In the lab, SnO2 (P42/mnm) shows an electron mass of 0.3 m_e (density-of-states). According to DFT-PBEsol, anatase-type SnO2 has an effective mass of electrons of 0.21 m₀.
According to DFT-PBE, Cu2AgAu (P4/mmm) (remark: doubtful: it relaxed to a cell whose proportions differ from the given one's by over 8%; without LO-TO splitting) has a top zone-centre optical mode of 214 cm-1.